monoclinic Sn2AgNi3Sb (space group Cm); HISS; density of states N(E) averaged over approximately E_F ± 0.2 eV: 0.272 states/eV per atom
tetragonal HfTe (space group P4/nmm), (001)-plane biaxial strain: +1.2%; r²SCAN+D3(BJ); density of states N(E) averaged over approximately E_F ± 0.2 eV: 0.544 states/eV per atom; average band velocity magnitude at E_F: 3.282 10⁵ m/s; strain energy E_s: 4.956 meV/atom; mean in-plane stress (negative in compression): 2.608 GPa
tetragonal Mn2LuSi2 (space group I4/mmm); vdW-DF2; density of states N(E) averaged over approximately E_F ± 0.2 eV: 0.572 states/eV per atom; spin polarisation near the Fermi level: -6.56 %; largest single-site spin moment (m_max): 1.998 μB
cubic Ni7Si (space group Fm-3m), uniaxial ε_[111] = +2.4%, ε_⊥ = 0; SOGGA; density of states N(E) averaged over approximately E_F ± 0.2 eV: 1.311 states/eV per atom; spin polarisation near the Fermi level: -61.53 %; largest single-site spin moment (m_max): 0.541 μB; strain energy E_s: 7.255 meV/atom; stress along the uniaxial loading direction (positive for tension): 9.458 GPa
HfRh5 (space group Cmmm); vdW-DF-cx; density of states N(E) averaged over approximately E_F ± 0.2 eV: 1.164 states/eV per atom
tetragonal Ru2MoTi (space group P4/mmm); GGA-PBEsol (remark: doubtful: the average over energy may be far from the value at the Fermi level itself, and can even change the other way); density of states N(E) averaged over approximately E_F ± 0.2 eV: 0.749 states/eV per atom
tetragonal Ag3Pt (space group I4/mmm); HSE06; density of states N(E) averaged over approximately E_F ± 0.2 eV: 0.226 states/eV per atom; average band velocity magnitude at E_F: 11.84 10⁵ m/s; G_H: 38.36 GPa; Hill-averaged Young's modulus: 104.2 GPa; single-crystal elastic constant C11: 153.0 GPa; single-crystal elastic constant C12: 102.4 GPa
tetragonal Tl2AsBi (space group I-42d), (110)-plane biaxial strain: +2.4%; HSE06; density of states N(E) averaged over approximately E_F ± 0.2 eV: 0.093 states/eV per atom
rhombohedral Ni3VTi2 (space group R-3m), lattice fixed to that of Zr2VNi3; GGA-PBEsol; density of states N(E) averaged over approximately E_F ± 0.2 eV: 1.486 states/eV per atom
tetragonal Pb2CoV5 (space group P-4m2); r²SCAN-L (remark: doubtful: the average over energy may be far from the value at the Fermi level itself, and can even change the other way); density of states N(E) averaged over approximately E_F ± 0.2 eV: 0.918 states/eV per atom
hexagonal AuCaSb (space group P6_3mc), (10-10)-plane biaxial strain: +1.6%; LAK; density of states N(E) averaged over approximately E_F ± 0.2 eV: 0.048 states/eV per atom
orthorhombic GaAlSc6O2 (space group Fmmm), uniaxial ε_[010] = -1.5%, ε_⊥ = 0; HSE06; density of states N(E) averaged over approximately E_F ± 0.2 eV: 0.402 states/eV per atom; strain energy E_s: 2.795 meV/atom; stress along the uniaxial loading direction (positive for tension): -3.649 GPa
orthorhombic Pt7Mn (space group Cmmm); vdW-DF2; density of states N(E) averaged over approximately E_F ± 0.2 eV: 1.179 states/eV per atom; spin polarisation near the Fermi level: 18.64 %; largest single-site spin moment (m_max): 3.812 μB
B4N3As (space group Amm2); GGA-PBEsol; density of states N(E) averaged over approximately E_F ± 0.2 eV: 0.034 states/eV per atom
cubic InCuPtHf (space group F-43m); vdW-DF3-opt2; density of states N(E) averaged over approximately E_F ± 0.2 eV: 0.385 states/eV per atom; average band velocity magnitude at E_F: 4.877 10⁵ m/s
AgNiIn2 (space group P3m1), at 16 GPa; rSCAN (remark: doubtful: the k-mesh, or the interpolation on it, may be too coarse); density of states N(E) averaged over approximately E_F ± 0.2 eV: 0.417 states/eV per atom; average band velocity magnitude at E_F: 6.682 10⁵ m/s
UIr3B2 (space group P6/mmm), +1.5% uniaxial strain along [0001]; OFR2; density of states N(E) averaged over approximately E_F ± 0.2 eV: 0.706 states/eV per atom; spin polarisation near the Fermi level: 64.33 %; largest single-site spin moment (m_max): 1.991 μB
cubic Zn5Sr (space group F-43m), lattice fixed to that of SrAg5; HISS; density of states N(E) averaged over approximately E_F ± 0.2 eV: 0.396 states/eV per atom; single-crystal elastic constant C11: 13.49 GPa; single-crystal elastic constant C12: 31.12 GPa; single-crystal elastic constant C44: -5.75 GPa
Ta2Al3Ti2 (space group R-3m); OFR2; density of states N(E) averaged over approximately E_F ± 0.2 eV: 0.884 states/eV per atom
In3GaAs3Sb (space group P4/mmm); HSE06; density of states N(E) averaged over approximately E_F ± 0.2 eV: 0.432 states/eV per atom
tetragonal Hf2Ge (space group I4/mcm), uniaxial strain ∥ [001]: +1.5%; rMS-RPBEl (remark: doubtful); density of states N(E) averaged over approximately E_F ± 0.2 eV: 0.402 states/eV per atom
tetragonal Cr2La2CSi2 (space group I4/mmm), at 2 GPa; r²SCAN+rVV10; density of states N(E) averaged over approximately E_F ± 0.2 eV: 0.724 states/eV per atom
CaIrO3 (space group P6322); GGA-PBEsol; density of states N(E) averaged over approximately E_F ± 0.2 eV: 0.551 states/eV per atom
cubic AlFeRuRe (space group F-43m), lattice fixed to that of MnRuFeAl; PBEsol+SOC; density of states N(E) averaged over approximately E_F ± 0.2 eV: 0.952 states/eV per atom; largest single-site spin moment (m_max): 1.178 μB; largest absolute orbital contribution to an atom's magnetic moment: 0.056 μB